clean monoclinic HfO2(-111) surface, surface O atom (bonded to 2 Hf, and to Ta of the adsorbate; 0.1 Å above the adsorbate-free surface's top heavy atom) beside intact adsorbed TaCl5, coverage 0.76 per nm² by r²SCAN ΔSCF on r²SCAN+rVV10 geometries (remark: its lab check passed, but had no case like this) → O 1s core ionization energy (relative to the vacuum level of the surface with no adsorbate, calibrated using one experimental peak) 536.00 eV, XPS chemical shift of O 1s from the substrate component 0.52 eV, initial-state component of the O 1s binding energy shift with respect to the substrate line 0.55 eV, relaxation contribution to the O 1s chemical shift with respect to the substrate peak -0.03 eV
amorphous In-Zn oxide (In:Zn = 1:2), Zn atom (bonded to 4 O at 1.88 to 2.07 Å), defect-free, quenched sample 4 by r2SCAN (remark: such values missed their lab check; a learned potential made the glass) → ⁶⁷Zn C_Q 30.5 MHz, asymmetry parameter η of the electric field gradient tensor 0.70
O-site F dopant in low-density a-InGaZnO4 (5.24 g/cc), at an O site originally bonded to Ga at 1.87 Å, In at 2.11 Å, In at 2.15 Å, Fermi level at the conduction band minimum, against ½F2 and ½O2 by HSE06 (remark: a learned potential made the glass; not checked against measurements; one site in one model; it settled at another place or with other bonds) → formation energy in charge state +1 -0.59 eV
gas-phase abstraction Si(CH3)3(N(CH3)2) + Br → Si(CH2)(CH3)2(N(CH3)2) + HBr by collision-limit rate theory on r²SCAN-D4//ωB97X-D3(BJ) (remark: no saddle was found, and the real rate may be far lower) → upper bound on log10 k_HPL at 100 °C (k in cm³/molecule/s) -13.2, upper bound on log10 k_HPL at 200 °C (k in cm³/molecule/s) -12.0, upper bound on log10 k_HPL at 300 °C (k in cm³/molecule/s) -11.3, upper bound on log10 k_HPL at 400 °C (k in cm³/molecule/s) -10.7